First-principles data

formula  space group  theory  net magnetic moment [μB per atom]
Eu2O2(SO4)  C2/c  rev-vdW-DF2  1.33